Computed values

optB86b-vdW on r2SCAN geometries run on cubic metallic silver (space group #225), vacancy-assisted Be migration, Ag-site substitutional–vacancy pair, vacancy also on the Ag site (remark: not checked against measurements) finished: activation energy for migration in three dimensions = 0.30 eV, maximum saddle-point energy of the dopant-moving jumps, with the lowest dopant–vacancy pair as zero = 0.29 eV, binding energy of the solute–vacancy pair (positive values mean binding) = 0.01 eV
r2SCAN run on diffusion of the interstitial Cu in bulk WC-type TaN (remark: not checked against measurements; a path might leave an antisite behind) finished: activation barrier for migration = 4.32 eV
r2SCAN run on hexagonal Ti2AlC (space group #194), Cr_i migration (remark: not checked against measurements) finished: migration energy in the (001) plane = 0.24 eV, upper bound on the 3D migration barrier = 5.35 eV, formation energy of the highest transition state for Cr migration, referenced to bulk Cr = 2.24 eV
PBEsol on r2SCAN geometries run on hexagonal zirconium (space group #194), vacancy-assisted Sc migration, Zr-site substitutional–vacancy pair, vacancy also on the Zr site (remark: not checked against measurements) finished: migration energy in the (001) plane = 0.60 eV, upper bound on the 3D migration barrier = 0.63 eV, maximum saddle-point energy of the dopant-moving jumps, with the lowest dopant–vacancy pair as zero = 0.60 eV, binding energy of the solute–vacancy pair (positive values mean binding) = -0.01 eV
r2SCAN run on trigonal tungsten hemicarbide (space group #162), vacancy-assisted Nb migration, W-site substitutional–vacancy pair, vacancy also on the W site (remark: not checked against measurements; activation energies built on it missed their lab check) finished: activation energy for migration in three dimensions = 3.07 eV, maximum saddle-point energy of the dopant-moving jumps, with the lowest dopant–vacancy pair as zero = 2.95 eV
PBEsol run on diffusion of the interstitial B along the coincidence interface of tetragonal MoSi2(110) with Ti-terminated TiN(111), 4:9 coincidence cell, rotation angle 0.1°, TiN strained by 0.9% and 0.6% (remark: the same calculation in r2SCAN missed its lab check; an idealized interface) finished: migration barrier along [-111] = 2.40 eV, migration barrier in the plane, perpendicular to [-111] = 2.40 eV, lowest-direction migration energy relative to bulk = 0.45 eV, migration barrier in the easiest direction minus the bulk's, plus the segregation energy = -1.03 eV
RPBE on r2SCAN geometries run on cubic IrAl (space group #221), vacancy-assisted Pt migration, Ir-site substitutional–vacancy pair, vacancy also on the Ir site (remark: not checked against measurements; an upper bound; activation energies built on it missed their lab check) finished: activation energy for migration in three dimensions = 4.31 eV, maximum saddle-point energy of the dopant-moving jumps, with the lowest dopant–vacancy pair as zero = 3.26 eV
PBEsol on r2SCAN geometries run on orthorhombic rhodium monosilicide (space group #62), vacancy-assisted Cu migration, at a Rh lattice site with a paired Rh vacancy, cell axes ordered b < a < c (remark: not checked against measurements; an upper bound; activation energies built on it missed their lab check) finished: migration energy along [010] = 3.11 eV, upper bound on E_m for in-plane migration in (001) = 3.20 eV, upper bound on the 3D migration barrier = 3.60 eV, maximum saddle-point energy of the dopant-moving jumps, with the lowest dopant–vacancy pair as zero = 2.15 eV
r2SCAN run on diffusion of the pair of substitutional Cl and a vacancy on N sites along the Σ3 (111)[1-10] symmetric tilt grain boundary in rock-salt TiN (remark: not checked against measurements) finished: migration barrier along [1-10] = 3.28 eV, migration barrier along [11-2] = 3.28 eV, lowest-direction migration energy relative to bulk = -0.44 eV, migration barrier in the easiest direction minus the bulk's, plus the segregation energy = -1.07 eV
RPBE run on diffusion of the Al self-interstitial along the coincidence interface of NiAl(110) with Ta-terminated WC-type TaN(0001), 13:20 coincidence cell, rotation angle 16.1°, TaN strained by 1.5% and -0.6% (remark: the same calculation in r2SCAN missed its lab check; an idealized interface; a path might leave an antisite behind) finished: migration barrier along [001] = 1.59 eV, migration barrier along [1-10] = 1.59 eV
PBEsol on r2SCAN geometries run on cubic ScAl (space group #221), vacancy-assisted Os migration, Al-site substitutional–vacancy pair, vacancy also on the Al site (remark: not checked against measurements; activation energies built on it missed their lab check) finished: activation energy for migration in three dimensions = 2.88 eV, maximum saddle-point energy of the dopant-moving jumps, with the lowest dopant–vacancy pair as zero = 2.88 eV
RPBE on r2SCAN geometries run on hexagonal vanadium aluminium carbide (space group #194), vacancy-assisted Ca migration, Al-site substitutional–vacancy pair, vacancy also on the Al site (remark: not checked against measurements; an upper bound; activation energies built on it missed their lab check) finished: migration energy in the (001) plane = 0.67 eV, maximum saddle-point energy of the dopant-moving jumps, with the lowest dopant–vacancy pair as zero = 0.14 eV
r2SCAN run on diffusion of the pair of substitutional S and a vacancy on Ni sites along the coincidence interface of NiAl(110) with N-terminated wurtzite AlN(000-1), 8:11 coincidence cell, rotation angle 12.4°, AlN strained by 3.7% and -2.7% (remark: this method missed its lab check; an idealized interface; a path might leave an antisite behind; a lower path may exist) finished: migration barrier along [001] = 3.52 eV, migration barrier along [1-10] = 2.46 eV, lowest-direction migration energy relative to bulk = -0.42 eV, migration barrier in the easiest direction minus the bulk's, plus the segregation energy = -4.18 eV
optB86b-vdW on r2SCAN geometries run on hexagonal vanadium(III) nitride (space group #187), vacancy-assisted Au migration, V-site substitutional–vacancy pair, vacancy also on the V site (remark: not checked against measurements; a structure wasn't relaxed in its final electronic state; activation energies built on it missed their lab check) finished: migration energy in the (001) plane = 3.14 eV, upper bound on the 3D migration barrier = 3.16 eV, maximum saddle-point energy of the dopant-moving jumps, with the lowest dopant–vacancy pair as zero = 2.48 eV
optB86b-vdW on r2SCAN geometries run on hexagonal molybdenum monophosphide (space group #187), vacancy-assisted Ge migration, Mo-site substitutional–vacancy pair, vacancy also on the Mo site (remark: not checked against measurements; a structure wasn't relaxed in its final electronic state; an upper bound; activation energies built on it missed their lab check) finished: migration energy in the (001) plane = 3.80 eV, upper bound on the 3D migration barrier = 4.80 eV, maximum saddle-point energy of the dopant-moving jumps, with the lowest dopant–vacancy pair as zero = 3.81 eV
r2SCAN run on Ta4N5 (space group I4/m), Pt migration by the interstitial mechanism (remark: not checked against measurements) finished: migration energy along [001] = 4.16 eV, upper bound on the 3D migration barrier = 4.26 eV, formation energy of the highest transition state for Pt migration, referenced to bulk Pt = 8.79 eV
r2SCAN run on cubic OsAl (space group #221), vacancy-assisted Ti migration, Al-site substitutional–vacancy pair, vacancy also on the Al site (remark: not checked against measurements; activation energies built on it missed their lab check) finished: activation energy for migration in three dimensions = 4.58 eV, maximum saddle-point energy of the dopant-moving jumps, with the lowest dopant–vacancy pair as zero = 4.58 eV
PBEsol on r2SCAN geometries run on hexagonal tungsten monocarbide (space group #187), vacancy-assisted Sb migration, W-site substitutional–vacancy pair, vacancy also on the W site (remark: not checked against measurements; activation energies built on it missed their lab check) finished: migration energy in the (001) plane = 4.22 eV, upper bound on the 3D migration barrier = 4.27 eV, maximum saddle-point energy of the dopant-moving jumps, with the lowest dopant–vacancy pair as zero = 1.12 eV
optB86b-vdW on r2SCAN geometries run on cubic titanium(IV) carbide (space group #225), Cd_i migration (remark: not checked against measurements) finished: activation energy for migration in three dimensions = 4.45 eV, formation energy of the highest transition state for Cd migration, referenced to bulk Cd = 12.72 eV, energy cost of the true interstitial over the most stable form, where it replaces a host atom on its site = 3.68 eV, direct interstitial hopping barrier (no intermediate substitutional configuration) = 0.97 eV
PBEsol on r2SCAN geometries run on orthorhombic nickel monosilicide (space group #62), vacancy-assisted Bi migration, at a Si lattice site with a paired Si vacancy, cell axes ordered b < a < c (remark: not checked against measurements; activation energies built on it missed their lab check) finished: migration energy along [010] = 1.58 eV, upper bound on the 3D migration barrier = 2.05 eV, maximum saddle-point energy of the dopant-moving jumps, with the lowest dopant–vacancy pair as zero = 0.54 eV
RPBE on r2SCAN geometries run on tetragonal titanium trialuminide (space group #139), vacancy-assisted Mn migration, initial configuration Mn on Al site plus V(Al), ground-state pair has Mn shifted to the Ti site (remark: not checked against measurements; a lower, disordered structure isn't counted; an upper bound; activation energies built on it missed their lab check) finished: migration energy in the (001) plane = 0.90 eV, upper bound on the 3D migration barrier = 1.32 eV, maximum saddle-point energy of the dopant-moving jumps, with the lowest dopant–vacancy pair as zero = 0.80 eV
r2SCAN run on cubic ruthenium monosilicide (space group #221), vacancy-assisted Y migration, Ru-site substitutional–vacancy pair, vacancy also on the Ru site (remark: not checked against measurements; an upper bound; activation energies built on it missed their lab check) finished: activation energy for migration in three dimensions = 3.27 eV, maximum saddle-point energy of the dopant-moving jumps, with the lowest dopant–vacancy pair as zero = 2.02 eV
optB86b-vdW on r2SCAN geometries run on HfB2 (space group P6/mmm), V migration by the interstitial mechanism (remark: not checked against measurements) finished: migration energy in the (001) plane = 1.26 eV, activation energy for migration in three dimensions = 1.32 eV, energy cost of the true interstitial over the most stable form, where it replaces a host atom on its site = 0.51 eV, direct interstitial hopping barrier (no intermediate substitutional configuration) = 0.75 eV
r2SCAN run on tetragonal Ta4N3 (space group #139), Mg_i migration, defect rock salt, vacancies ordered (remark: not checked against measurements; the ideal crystal is unstable in this method) finished: migration energy in the (001) plane = 2.47 eV, upper bound on the 3D migration barrier = 3.03 eV, formation energy of the highest transition state for Mg migration, referenced to bulk Mg = 10.41 eV
optB86b-vdW on r2SCAN geometries run on tetragonal iridium(IV) oxide (space group #136), vacancy-assisted Li migration, Ir-site substitutional–vacancy pair, vacancy also on the Ir site (remark: not checked against measurements; a structure wasn't relaxed in its final electronic state; activation energies built on it missed their lab check) finished: migration energy along [001] = 4.18 eV, upper bound on E_m for in-plane migration in (110) = 4.46 eV, upper bound on the 3D migration barrier = 4.99 eV
optB86b-vdW on r2SCAN geometries run on orthorhombic titanium monosilicide (space group #62), vacancy-assisted vanadium migration, substituting for Ti, with an Ti vacancy partner, cell setting b < c < a (remark: not checked against measurements; activation energies built on it missed their lab check) finished: migration energy along [010] = 3.37 eV, upper bound on the 3D migration barrier = 3.55 eV, maximum saddle-point energy of the dopant-moving jumps, with the lowest dopant–vacancy pair as zero = 3.40 eV
optB86b-vdW on r2SCAN geometries run on trigonal niobium subnitride (space group #162), Pd_i migration (remark: not checked against measurements; a lower, disordered structure isn't counted) finished: migration energy in the (001) plane = 0.92 eV, activation energy for migration in three dimensions = 2.44 eV, formation energy of the highest transition state for Pd migration, referenced to bulk Pd = 6.15 eV
r2SCAN run on CoSi2 (space group Fm-3m), Ga migration by the interstitial mechanism (remark: not checked against measurements; a lower, disordered structure isn't counted) finished: migration energy in the (010) plane = 2.97 eV, activation energy for migration in three dimensions = 3.01 eV, formation energy of the highest transition state for Ga migration, referenced to bulk Ga = 4.67 eV
PBEsol on r2SCAN geometries run on cubic Mo3Al (space group #223), vacancy-assisted Ta migration, Mo-site substitutional–vacancy pair, vacancy also on the Mo site (remark: not checked against measurements; an upper bound; activation energies built on it missed their lab check) finished: migration energy along [100] = 3.71 eV, upper bound on the 3D migration barrier = 3.71 eV, maximum saddle-point energy of the dopant-moving jumps, with the lowest dopant–vacancy pair as zero = 3.44 eV
RPBE run on Ru2Si (space group Pnma), interstitial Ru (remark: the same calculation in r2SCAN missed its lab check on diffusion in compounds; its lowest form is Ru on Si's site plus Si interstitial; the path runs obliquely to this direction) finished: migration energy E_m (∥ c) = 0.99 eV, activation energy for diffusion along c (formation + migration), stoichiometric crystal at 300 °C = 4.29 eV, migration barrier along the c axis relative to the lowest metastable state on the path = 0.33 eV
RPBE run on diffusion of the interstitial N along the coincidence interface of tetragonal WSi2(110) with Ti-terminated TiN(111), 4:9 coincidence cell, rotation angle 0.2°, TiN strained by 1.2% and 0.4% (remark: the same calculation in r2SCAN missed its lab check; an idealized interface) finished: migration barrier along [-111] = 1.88 eV, migration barrier in the plane, perpendicular to [-111] = 1.88 eV, lowest-direction migration energy relative to bulk = 1.07 eV, migration barrier in the easiest direction minus the bulk's, plus the segregation energy = -2.33 eV
r2SCAN run on orthorhombic molybdenum hemicarbide (space group #60), Pd_i migration, b > c > a (remark: not checked against measurements) finished: migration energy along [001] = 0.90 eV, activation energy for migration in three dimensions = 1.83 eV, formation energy of the highest transition state for Pd migration, referenced to bulk Pd = 6.17 eV